First-principles data

Within r²SCAN, a Zn atom (bonded to 4 O; 3.50 Å from the defect) at interstitial H (charge -1; as a hydroxyl; nearest metals Zn at 2.7 Å, In at 2.7 Å, In at 2.8 Å, Zn at 2.8 Å and In at 3.0 Å) in amorphous InZnO_x (In/Zn = 1/1) (remark: not checked against measurements; a learned potential made the glass; it may ionize in a larger cell; metals trap two of the electrons, and in HSE06 such forms are almost never as stable as charge +1; includes a lasting rearrangement of the glass; without the cell's charged background, about 0.2 eV higher per unit of positive charge; with the core hole its sign may differ) is found to have an initial-state Zn 1s core-level binding energy shift relative to the Zn average in the defect-free film of 0.31 eV and a Zn 1s BE shift (initial state only, same atom, defective minus pristine) of 0.27 eV.
Within r²SCAN, a Zn atom (bonded to 4 O; to 5 O without the defect; 2.02 Å from the defect) at an O vacancy (charge +2; the missing O was bonded to 1 Ga and 3 Zn; nearest metals Ga at 1.8 Å, Zn at 2.0 Å, Zn at 2.2 Å, Zn at 2.7 Å and In at 3.6 Å) in amorphous In-Ga-Zn-O (In:Ga:Zn = 2:1:2) (remark: not checked against measurements; a learned potential made the glass; without the cell's charged background, about 0.2 eV higher per unit of positive charge; with the core hole its sign may differ) is found to have an initial-state Zn 1s core-level binding energy shift relative to the Zn average in the defect-free film of -0.22 eV and a Zn 1s BE shift (initial state only, same atom, defective minus pristine) of 0.14 eV.
A Zn atom (neighbours O at 1.97, 1.98, 2.11 and 2.31 Å; H at 1.74 Å; nearest metal Ga at 2.78 Å; 1.74 Å from the defect) at an O vacancy holding one H (charge +1; as H on metal; the missing O was bonded to 1 In and 2 Zn; nearest metals Zn at 1.8 Å, In at 2.2 Å, Zn at 2.9 Å, Ga at 3.1 Å and Ga at 3.2 Å) in InGaZnO4 (amorphous, low density, 5.24 g/cm³) was studied in r²SCAN (remark: not checked against measurements; a learned potential made the glass; without the cell's charged background, about 0.2 eV higher per unit of positive charge; with the core hole its sign may differ), where its initial-state Zn 1s core-level binding energy shift relative to the Zn average in the defect-free film equals 0.53 eV and its Zn 1s BE shift (initial state only, same atom, defective minus pristine) equals 0.48 eV.
A Zn atom (bonded to 4 O; 2.70 Å from the defect) at interstitial H (charge +1; as a hydroxyl; nearest metals Zn at 2.5 Å, In at 2.5 Å, Ga at 2.6 Å, Zn at 2.7 Å and Zn at 3.0 Å) in amorphous In-Ga-Zn oxide (In:Ga:Zn = 5:1:6) was studied in r²SCAN (remark: not checked against measurements; a learned potential made the glass; includes a lasting rearrangement of the glass; without the cell's charged background, about 0.2 eV higher per unit of positive charge; with the core hole its sign may differ), where its initial-state Zn 1s core-level binding energy shift relative to the Zn average in the defect-free film equals 0.10 eV and its Zn 1s BE shift (initial state only, same atom, defective minus pristine) equals 0.12 eV.
Within r²SCAN, a Zn atom (neighbours O at 1.95, 1.98, 2.05 and 2.07 Å; nearest metal In at 3.11 Å) in amorphous In-Ga-Zn-O (In:Ga:Zn = 1:3:6) (non-defective cell, melt-quench realization 3) (remark: not checked against measurements; a learned potential made the glass) is found to have an initial-state Zn 1s core-level binding energy shift relative to the Zn average in the defect-free film of -0.27 eV.
Within r²SCAN, a Zn atom (neighbours O at 1.92 and 1.92 Å; H at 1.55 Å; nearest metal Zn at 2.90 Å; 1.55 Å from the defect) at an O vacancy holding two H (charge 0; as two H on metals; the missing O was bonded to 1 In and 2 Zn; nearest metals Zn at 2.2 Å, In at 2.2 Å, Zn at 2.4 Å, In at 2.9 Å and Zn at 3.2 Å) in amorphous In-Ga-Zn-O (In:Ga:Zn = 2:1:3) (remark: not checked against measurements; a learned potential made the glass; with the core hole its sign may differ) is found to have an initial-state Zn 1s core-level binding energy shift relative to the Zn average in the defect-free film of 1.40 eV and a Zn 1s BE shift (initial state only, same atom, defective minus pristine) of 0.46 eV.
Within r²SCAN, a Zn atom (bonded to 4 O; 3.51 Å from the defect) at an O vacancy holding two H (charge +2; as one H on metal and a hydroxyl; the missing O was bonded to 4 Zn; nearest metals Zn at 2.1 Å, Zn at 2.2 Å, Zn at 2.3 Å, Zn at 2.8 Å and Zn at 3.7 Å) in amorphous GaZnO_x (Ga/Zn = 1/5) (remark: not checked against measurements; a learned potential made the glass; without the cell's charged background, about 0.2 eV higher per unit of positive charge; with the core hole its sign may differ) is found to have an initial-state Zn 1s core-level binding energy shift relative to the Zn average in the defect-free film of -0.35 eV and a Zn 1s BE shift (initial state only, same atom, defective minus pristine) of 0.49 eV.
A Zn atom (bonded to 5 O; 2.49 Å from the defect) at interstitial H (charge +1; as a hydroxyl; nearest metals Zn at 2.5 Å, In at 2.5 Å, In at 2.6 Å, Ga at 2.7 Å and In at 3.1 Å) in amorphous In-Ga-Zn-O (In:Ga:Zn = 2:1:1) was studied in r²SCAN (remark: not checked against measurements; a learned potential made the glass; without the cell's charged background, about 0.2 eV higher per unit of positive charge; with the core hole its sign may differ), where its initial-state Zn 1s core-level binding energy shift relative to the Zn average in the defect-free film equals -0.28 eV and its Zn 1s BE shift (initial state only, same atom, defective minus pristine) equals 0.02 eV.
Within r²SCAN, a Zn atom (bonded to 4 O; 3.85 Å from the defect) at interstitial H (charge -1; as H on metal; nearest metals Ga at 1.6 Å, In at 2.2 Å, Zn at 2.5 Å, In at 3.4 Å and Ga at 3.5 Å) in amorphous In-Ga-Zn-O (In:Ga:Zn = 1:1:4) (remark: not checked against measurements; a learned potential made the glass; usually not the lowest form at this charge; includes a lasting rearrangement of the glass; without the cell's charged background, about 0.2 eV higher per unit of positive charge; with the core hole its sign may differ) is found to have an initial-state Zn 1s core-level binding energy shift relative to the Zn average in the defect-free film of -0.02 eV and a Zn 1s BE shift (initial state only, same atom, defective minus pristine) of -0.03 eV.
A Zn atom (neighbours O at 1.93, 1.99, 2.05 and 2.08 Å; nearest metal Ga at 2.88 Å; 2.45 Å from the defect) at interstitial H (charge +1; as a hydroxyl; nearest metals Ga at 2.4 Å, Ga at 2.4 Å, Zn at 2.4 Å, Ga at 2.7 Å and Zn at 2.8 Å) in amorphous In-Ga-Zn-O (In:Ga:Zn = 1:2:1) was studied in r²SCAN (remark: not checked against measurements; a learned potential made the glass; without the cell's charged background, about 0.2 eV higher per unit of positive charge; with the core hole its sign may differ), where its initial-state Zn 1s core-level binding energy shift relative to the Zn average in the defect-free film equals 0.23 eV and its Zn 1s BE shift (initial state only, same atom, defective minus pristine) equals 0.35 eV.
Within r²SCAN, a Zn atom (bonded to 4 O; 3.67 Å from the defect) at an O vacancy holding one H (charge -1; as H on metal; the missing O was bonded to 1 Ga and 3 Zn; nearest metals Ga at 1.5 Å, Zn at 1.7 Å, Zn at 1.8 Å, Zn at 2.0 Å and Ga at 3.3 Å) in amorphous GaZnO_x (Ga/Zn = 1/1) (remark: not checked against measurements; a learned potential made the glass; metals trap two of the electrons, and in HSE06 such forms are almost never as stable as charge +1; without the cell's charged background, about 0.2 eV higher per unit of positive charge; with the core hole its sign may differ) is found to have an initial-state Zn 1s core-level binding energy shift relative to the Zn average in the defect-free film of -0.16 eV and a Zn 1s BE shift (initial state only, same atom, defective minus pristine) of 0.03 eV.
Within r²SCAN, a Zn atom (bonded to 4 O; to 5 O without the defect; 3.70 Å from the defect) at an O vacancy holding one H (charge -1; as H on metal; the missing O was bonded to 3 In and 1 Zn; nearest metals In at 1.7 Å, In at 2.1 Å, In at 2.5 Å, In at 2.7 Å and Zn at 3.7 Å) in amorphous In-Ga-Zn oxide (In:Ga:Zn = 3:1:2) (remark: not checked against measurements; a learned potential made the glass; it may ionize in a larger cell; metals trap two of the electrons, and in HSE06 such forms are almost never as stable as charge +1; without the cell's charged background, about 0.2 eV higher per unit of positive charge; with the core hole its sign may differ) is found to have an initial-state Zn 1s core-level binding energy shift relative to the Zn average in the defect-free film of -0.18 eV and a Zn 1s BE shift (initial state only, same atom, defective minus pristine) of 0.02 eV.